First-principles data

Within harmonic transition-state theory on RPBE//rev-vdW-DF2, the reaction Ir(EtCp)(chd)* → Ir(cyclo[C(CHCH3)CHCHCHCH])(chd)* + H* on Ir(111) precovered with 3.7 NH per nm² (1.61 nm² cell, chd: 1,3-cyclohexadiene) (remark: the layer has a lower arrangement that the search missed; the search may have missed a lower arrangement of the layer; any barrier to entering the layer is left out; may be too fast, as any rise to the separated fragments isn't counted) is found to have a log10 of the unblocked reaction probability per gas-surface encounter at 300 °C (no blocking by the layer) of -22.7.
the reaction Rh(C2H4)2(Cp)* → Rh(C2H4)(Cp)* + C2H4* on Rh(100) was studied in harmonic transition-state theory on r²SCAN+rVV10//rev-vdW-DF2 (remark: the same calculation in rev-vdW-DF2 missed its lab check on barriers; an earlier saddle may be higher), where its log10 of the reaction probability per incident gas molecule at 300 °C equals 0.0.
Within harmonic transition-state theory on optB88-vdW//rev-vdW-DF2, the reaction Ru(CH2CHCHCH2)(PhEt)* → Ru(cyclo[C(CHCH3)CHCHCHCHCH])(CH2CHCHCH2)* + H* on Ru(0001) precovered with 7.5 O per nm² (1.59 nm² cell, PhEt: ethylbenzene) (remark: the same calculation in rev-vdW-DF2 missed its lab check on clean surfaces' barriers; may be too fast, as any rise to the separated fragments isn't counted) is found to have a log10 of the unblocked reaction probability per gas-surface encounter at 300 °C (no blocking by the layer) of 0.0.
Within harmonic transition-state theory on RPBE//rev-vdW-DF2, the reaction MoCp2Cl2* → MoCpCl2* + (Cp)* on Mo(110) precovered with 9.1 CO per nm² (slab cell with a surface area of 1.75 nm²) (remark: the barrier may be far too high, as the path may not begin at the reactant's lowest pose; any barrier to entering the layer is left out; no saddle, and the path may rise further; may be too fast, as any rise to the separated fragments isn't counted) is found to have a log10 of the unblocked reaction probability per gas-surface encounter at 300 °C (no blocking by the layer) of -16.1.
Within harmonic transition-state theory on r²SCAN+rVV10//rev-vdW-DF2, the reaction Cu(P(CH3)3)(acac)* → Cu(acac)* + P(CH3)3* on Al-terminated θ-CuAl2(001) precovered with 16.4 H per nm² (1.83 nm² cell, acac: acetylacetonate) (remark: the same calculation in rev-vdW-DF2 missed its lab check on clean surfaces' barriers; the saddle has no imaginary mode on a rigid slab; the surface itself rearranges; the layer rearranges into a higher form than its reference, and a lower one may exist; may include a further rebuilding of the surface; may be too fast, as any rise to the separated fragments isn't counted) is found to have a log10 of the unblocked reaction probability per gas-surface encounter at 300 °C (no blocking by the layer) of 0.0.
SiHCl3* → SiCl3* + H* over Si-terminated TaSi2(10-12) in the presence of 7.9 CH3O per nm² (slab cell with a surface area of 1.53 nm²) was studied in harmonic transition-state theory on r²SCAN+rVV10//rev-vdW-DF2 (remark: the same calculation in rev-vdW-DF2 missed its lab check on clean surfaces' barriers; the layer has a lower arrangement that the search missed; the surface itself rearranges; counts from the reactant's rearranged layer; the search may have missed a lower arrangement of the layer; may include a further rebuilding of the surface; the barrier may be too low, as DFT didn't follow the whole path; may be too fast, as any rise to the separated fragments isn't counted), where its log10 of the unblocked reaction probability per gas-surface encounter at 300 °C (no blocking by the layer) equals -4.0.
the surface reaction RhCl3* ⟶ RhCl2* + Cl* over Si-terminated MnP-type RhSi (011) (b < a < c) bearing 12.6 Si per nm² of precoverage (slab cell with a surface area of 1.58 nm²) was studied in harmonic transition-state theory on r²SCAN+rVV10//rev-vdW-DF2 (remark: the same calculation in rev-vdW-DF2 missed its lab check on clean surfaces' barriers; the surface itself rearranges; the layer rearranges into a higher form than its reference, and a lower one may exist; the search may have missed a lower arrangement of the layer; only an estimate, as no saddle converged; may be too fast, as any rise to the separated fragments isn't counted), where its log10 of the reaction probability per incident gas molecule at 300 °C equals 0.0.
Within harmonic transition-state theory on RPBE//rev-vdW-DF2, RuH2(PF3)4(a) → RuH2(PF3)3(a) + PF3(a) on Al-terminated RuAl(100) with 1.9 adsorbed CH3CH(CH2)CH3 per nm² (slab cell with a surface area of 1.61 nm²) (remark: any barrier to entering the layer is left out; may be too fast, as any rise to the separated fragments isn't counted; further bonds break past the saddle) is found to have a log10 of the unblocked reaction probability per gas-surface encounter at 300 °C (no blocking by the layer) of -16.6.
Within harmonic transition-state theory on optB88-vdW//rev-vdW-DF2, the reaction SiH3CH3* → SiH2CH3* + H* on Si-terminated CoSi2(111) precovered with 9.9 Cl per nm² (1.12 nm² cell) (remark: the same calculation in rev-vdW-DF2 missed its lab check on clean surfaces' barriers; the layer has a lower arrangement that the search missed; the surface itself rearranges; the layer rearranges into a higher form than its reference, and a lower one may exist; may include a further rebuilding of the surface) is found to have a log10 of the unblocked reaction probability per gas-surface encounter at 300 °C (no blocking by the layer) of -22.9.
Within harmonic transition-state theory on RPBE//rev-vdW-DF2, the reaction HCN* → CH* + N* on Si-terminated NbSi2(10-12) precovered with 2.0 N per nm² (1.53 nm² cell) (remark: the surface itself rearranges; the search may have missed a lower arrangement of the layer; any barrier to entering the layer is left out) is found to have a log10 of the unblocked reaction probability per gas-surface encounter at 300 °C (no blocking by the layer) of -2.5.
SiH3Cl* dissociation to SiH2Cl* + H* over Br-precovered (8.8 nm⁻²), Si-terminated C54-TiSi2(111) (slab cell with a surface area of 1.36 nm²) was studied in harmonic transition-state theory on rev-vdW-DF2 (remark: this method missed its lab check on clean surfaces' barriers; the layer has a lower arrangement that the search missed; the barrier may be too high, as the path starts above the reactants' lowest state; the surface itself rearranges; counts from the reactant's rearranged layer; the top may be too high, as its layer is in a higher form than the reactant's; the search may have missed a lower arrangement of the layer; may include a further rebuilding of the surface; the layer is metastable), where its log10 of the unblocked reaction probability per gas-surface encounter at 300 °C (no blocking by the layer) equals -16.9.
the reaction Ni(tmeda)Cl2* → Ni(tmeda)Cl* + Cl* on Ni/Si-terminated NiSi(111) precovered with 3.9 I per nm² (1.54 nm² cell, tmeda: tetramethylethylenediamine) was studied in harmonic transition-state theory on r²SCAN+rVV10//rev-vdW-DF2 (remark: the same calculation in rev-vdW-DF2 missed its lab check on clean surfaces' barriers; any barrier to entering the layer is left out; may be too fast, as any rise to the separated fragments isn't counted; may be bound too weakly, as this method favours another spin), where its log10 of the unblocked reaction probability per gas-surface encounter at 300 °C (no blocking by the layer) equals 0.0.